First-principles data

According to r2SCAN+rVV10, MgAl₂O₄ (110) [Fd-3m] with a FeCo (110) [Pm-3m] overlayer (remark: this method failed a lab check: work of separation) has a work of separation of 1.44 J/m².
According to r2SCAN+rVV10 with HSE06 band edges, La₂SiO₅ (100) [P2₁/c]/Ba₃SiO₅ (001) [I4/mcm] has a valence offset (film less substrate) of -1.92 eV and a conduction offset (film less substrate) of -0.62 eV.
According to DFT-r2SCAN, Si (001) with a Sc₅Si₃ overlayer, with Ir segregated at the interface has an interface energy of 0.41 J/m².
According to r2SCAN+rVV10 with HSE06 band edges, the Al (001)–YF₃ (111) interface has an electron barrier of 3.36 eV.
According to a dielectric-dependent hybrid+SOC, the BaTiO₃/Sr₀.₅Pb₀.₅Zr₀.₂₅Sn₀.₇₅O₃ heterojunction, coherently strained to (001)-oriented BaTiO₃ has a hole barrier from the first layer into the second of -0.176 eV, a calculated first layer's gap of 3.187 eV and a calculated second layer's gap of 4.425 eV.
At the DFT-r2SCAN level, ZnO (000-1) with an YAs overlayer shows an interface energy of -1.50 J/m².
At the r2SCAN+rVV10 with HSE06 band edges level, Fm-3m Ag(110) on P21/m ZrS3(001) (remark: this method failed a lab check: a barrier's change between two metals on one substrate) shows an electron barrier of 0.21 eV and a hole barrier of 1.76 eV.
According to DFT-r2SCAN, AlAs (001) with a NbAl₃ overlayer has an interface energy of 1.25 J/m².
At the r2SCAN+rVV10 level, the W (110)–Ta₂O₅ (100) interface shows a spacing of 1.62 Å.
At the r2SCAN+rVV10 level, ZrSe₃ (101) [P2₁/m] with a Fe₃Al₂Si₄ (001) [Cmcm] overlayer (remark: this method failed a lab check: work of separation) shows a work of separation of 1.90 J/m².
According to r2SCAN+rVV10, P4/mmm CoPt(001) on Aem2 Bi2TeO5(100) has a shortest distance across of 1.96 Å and an interface dipole of 0.66 eV.
According to r2SCAN+rVV10, InAs (100) [F-43m] with a CaHCl (001) [P4/nmm] overlayer has a work of separation of 0.20 J/m², a shortest distance across of 3.05 Å and an interface dipole of -0.41 eV.
At the r2SCAN with HSE06 band edges level, WGe2 on AlN(0001) (remark: this method failed its lab check) shows an electron barrier of 3.12 eV and a hole barrier of 2.49 eV.
According to r2SCAN+rVV10, the Bi (0001)–V-terminated VB₂ (0001) interface has a work of separation of 1.72 J/m², a work of adhesion (at most twice the metal's surface energy) of 0.62 J/m², a contact angle of 0 degrees and a spacing of 2.38 Å.
According to DFT-r2SCAN, the amorphous Ga₀.₈Zr₀.₂O₁.₆/GaN heterojunction (remark: a learned potential made the glass) has an insulator density of 4.921 g/cm³ and an insulator's optical permittivity of 3.559.
According to r2SCAN+rVV10, GaTe (20-1) [C2/m] with a SmRh (110) [Pm-3m] overlayer (remark: this method failed a lab check: work of separation) has a work of separation of 1.11 J/m².
At the DFT-r2SCAN level, crystalline TaZr on amorphous HfSiO₄, interfacial oxygen 2 nm⁻² (remark: a learned potential made the glass) shows a work function of the parted electrode of 3.350 eV and a unrelaxed work of separation of 2.480 J/m².
According to r2SCAN+rVV10, the NiAl (110)–Ti₂N (110) interface has a work of separation of 2.90 J/m², a work of adhesion (at most twice the metal's surface energy) of 2.90 J/m² and a spacing of 1.76 Å.
At the r2SCAN+rVV10 level, ZnTiO₃ (10-14) [R-3] with an In₂O₃ (110) [Ia-3] overlayer shows a work of separation of 1.56 J/m², a shortest distance across of 1.86 Å and an interface dipole of -0.94 eV.
At the r2SCAN+rVV10 with dielectric-dependent hybrid r2SCAN band edges level, F-43m CdS(110) on P-4m2 AlInAs2(112) [zincblende (110)], fit 2 (remark: not checked against measurements) shows a valence offset (film less substrate) of -1.47 eV and a conduction offset (film less substrate) of -0.46 eV.
At the dielectric-dependent PBE0 level, the amorphous HfO₁.₇₁N₀.₁₉/GaN heterojunction (remark: a learned potential made the glass) shows a calculated insulator gap of 5.296 eV.
At the r2SCAN+rVV10 level, the Pd (001)–V-terminated V₂AlC (0001) interface shows a spacing of 2.05 Å.
According to r2SCAN+rVV10 with HSE06 band edges, AlInP₂ (112) [P-4m2] [zincblende (110)]/AlInN₂ (100) [Pmc2₁] [wurtzite (11-20)] has a valence offset (film less substrate) of 0.64 eV and a conduction offset (film less substrate) of 0.31 eV.
According to r2SCAN+rVV10, Ag₂ZnSiS₄ (010) [Pc] with a PbTiO₃ (100) [P4mm] overlayer has a work of separation of 0.68 J/m², a shortest distance across of 1.93 Å and an interface dipole of -1.16 eV.